N-substituted ZnTe (F-43m, 1.56% N occupancy on the Te site, 2.8×10²⁰ cm⁻³), periodically arranged neutral impurities, cell dimensions from r2SCAN+rVV10 for the undoped crystal, no spin-orbit interaction by r2SCAN (remark: the same calculation in HSE06 missed its lab check) → calculated bandgap shift of the undoped host with the same number of holes and a uniform compensating background 0.005 eV, shift of the absorption edge to higher energy in the dopant-free host with the same number of holes in jellium 0.203 eV, optical mass of the pristine host at the same hole density with compensating jellium 0.510 m0, unscreened Drude plasma frequency of the pure host with equivalent jellium-compensated hole doping 0.867 eV
Si-substituted InAlP2 (P-4m2, 12.5% of the In sublattice, dopant concentration 1.4×10²¹ cm⁻³), non-SOC calculation, ordered alloy host at its undoped r2SCAN lattice constants, periodic neutral impurity array by HSE06 on r²SCAN geometries (remark: this method missed its lab check) → calculated bandgap shift of the undoped host with the same number of added electrons and a uniform compensating background -0.070 eV
Ge-substituted GaSb (F-43m, 1.56% Ge occupancy on the Sb site, 2.7×10²⁰ cm⁻³), periodically arranged neutral impurities, cell dimensions from r2SCAN+rVV10 for the undoped crystal, no spin-orbit interaction by TASK on r²SCAN geometries (remark: the same calculation in HSE06 missed its lab check) → calculated bandgap shift of the undoped host with the same number of holes and a uniform compensating background 0.000 eV, shift of the absorption edge to higher energy in the dopant-free host with the same number of holes in jellium 0.321 eV, optical mass of the pristine host at the same hole density with compensating jellium 0.293 m0, unscreened Drude plasma frequency of the pure host with equivalent jellium-compensated hole doping 1.14 eV
Mg-substituted GaAlAs2 (P-4m2, 12.5% of the Al sublattice, dopant concentration 1.4×10²¹ cm⁻³), non-SOC calculation, ordered alloy host at its undoped r2SCAN lattice constants, periodic neutral impurity array by r2SCAN (remark: the same calculation in HSE06 missed its lab check) → calculated bandgap shift of the undoped host with the same number of holes and a uniform compensating background 0.026 eV, shift of the absorption edge to higher energy in the dopant-free host with the same number of holes in jellium 0.409 eV, optical mass of the pristine host at the same hole density with compensating jellium 0.514 m0, unscreened Drude plasma frequency of the pure host with equivalent jellium-compensated hole doping 1.92 eV
Cl:CdSe in the wurtzite (P6₃mc) structure at [Cl] = 2.4×10²⁰ cm⁻³, i.e. 1.39% of the Se sites, periodically arranged neutral impurities, cell dimensions from r2SCAN+rVV10 for the undoped crystal, no spin-orbit interaction by LAK on r²SCAN geometries (remark: the same calculation in HSE06 missed its lab check) → calculated bandgap shift of the undoped host with the same number of added electrons and a uniform compensating background -0.001 eV, increase in the absorption threshold energy on adding the same number of electrons to the undoped host in jellium 0.828 eV, optical mass of the pristine host at the same free-electron density with compensating jellium 0.269 m0, unscreened ħω_p (undoped host, same electron count, jellium background) 1.12 eV
bulk BAs (F-43m) in which Si substitutes for 6.25% of the B (N_Si = 2.3×10²¹ cm⁻³), periodic neutral impurities, r2SCAN lattice of the undoped host, spin-orbit coupling neglected by TASK on r²SCAN geometries (remark: the same calculation in HSE06 missed its lab check) → calculated bandgap shift of the undoped host with the same number of added electrons and a uniform compensating background -0.039 eV, optical mass of the pristine host at the same free-electron density with compensating jellium 0.386 m0, unscreened ħω_p (undoped host, same electron count, jellium background) 2.85 eV
Te-substituted AlSb (F-43m, 1.56% Te occupancy on the Sb site, 2.7×10²⁰ cm⁻³), periodically arranged neutral impurities, cell dimensions from r2SCAN+rVV10 for the undoped crystal, no spin-orbit interaction by LAK on r²SCAN geometries (remark: the same calculation in HSE06 missed its lab check) → calculated bandgap shift of the undoped host with the same number of added electrons and a uniform compensating background 0.000 eV, optical mass of the pristine host at the same free-electron density with compensating jellium 0.381 m0, unscreened ħω_p (undoped host, same electron count, jellium background) 0.984 eV
ZnTe (F-43m) with Cl on 1.56% of the Te sites (2.8×10²⁰ cm⁻³), periodic array of neutral dopants, at the undoped r2SCAN+rVV10 lattice, no spin-orbit coupling by LAK on r²SCAN geometries (remark: the same calculation in HSE06 missed its lab check) → calculated bandgap shift of the undoped host with the same number of added electrons and a uniform compensating background -0.003 eV
bromine-doped In2O3 (Ia-3) containing 4.8×10²⁰ cm⁻³ of substitutional Br_O (1.04% of that sublattice), periodic neutral impurities, r2SCAN lattice of the undoped host, spin-orbit coupling neglected by LAK on r²SCAN geometries (remark: the same calculation in HSE06 missed its lab check) → calculated bandgap shift of the undoped host with the same number of added electrons and a uniform compensating background -0.002 eV, increase in the absorption threshold energy on adding the same number of electrons to the undoped host in jellium 0.820 eV, optical mass of the pristine host at the same free-electron density with compensating jellium 0.334 m0, unscreened ħω_p (undoped host, same electron count, jellium background) 1.40 eV
Ca-substituted InAs (F-43m, 1.56% Ca occupancy on the In site, 2.8×10²⁰ cm⁻³), periodically arranged neutral impurities, cell dimensions from r2SCAN+rVV10 for the undoped crystal, no spin-orbit interaction by r2SCAN (remark: the same calculation in HSE06 missed its lab check) → calculated bandgap shift of the undoped host with the same number of holes and a uniform compensating background 0.005 eV, shift of the absorption edge to higher energy in the dopant-free host with the same number of holes in jellium 0.252 eV, optical mass of the pristine host at the same hole density with compensating jellium 0.470 m0, unscreened Drude plasma frequency of the pure host with equivalent jellium-compensated hole doping 0.903 eV
CdTe (F-43m) with I on 6.25% of the Te sites (9.0×10²⁰ cm⁻³), periodic array of neutral dopants, at the undoped r2SCAN+rVV10 lattice, no spin-orbit coupling by HSE06 on r²SCAN geometries (remark: this method missed its lab check) → calculated bandgap shift of the undoped host with the same number of added electrons and a uniform compensating background -0.076 eV
BP (F-43m) with Mg on 6.25% of the B sites (2.7×10²¹ cm⁻³), periodic array of neutral dopants, at the undoped r2SCAN lattice, no spin-orbit coupling by r2SCAN (remark: the same calculation in HSE06 missed its lab check) → calculated bandgap shift of the undoped host with the same number of holes and a uniform compensating background 0.039 eV, optical mass of the pristine host at the same hole density with compensating jellium 0.448 m0, unscreened Drude plasma frequency of the pure host with equivalent jellium-compensated hole doping 2.87 eV